- amorphous form of InGaZnO4, Ga atom (bonded to 4 O; 3.73 Å from the defect) at an O vacancy holding one H (charge -1; as H on metal; the missing O was bonded to 2 In and 1 Ga; nearest metals In at 1.9 Å, In at 2.5 Å, Ga at 3.1 Å, Ga at 3.7 Å and Ga at 3.8 Å): HSE06 on r2SCAN geometries (remark: such values missed their lab check; a learned potential made the glass; it may ionize in a larger cell; metals trap two of the electrons, and in HSE06 such forms are almost never as stable as charge +1) ⁷¹Ga quadrupolar coupling constant C_Q -13.8 MHz
- amorphous In-Ga-Zn oxide (In:Ga:Zn = 1:3:2), Ga atom (neighbours O at 1.89, 1.90, 1.98 and 2.08 Å; H at 1.83 Å; nearest metal Zn at 2.87 Å; 1.76 Å from the defect) at an O vacancy holding one H (charge -1; as H on metal; the missing O was bonded to 2 In and 1 Ga; nearest metals Ga at 1.8 Å, In at 1.8 Å, In at 2.0 Å, Ga at 3.2 Å and Ga at 3.2 Å): r2SCAN (remark: such values missed their lab check; a learned potential made the glass; it may ionize in a larger cell; metals trap two of the electrons, and in HSE06 such forms are almost never as stable as charge +1) ⁷¹Ga quadrupolar coupling constant C_Q -12.5 MHz, quadrupole asymmetry parameter η 0.71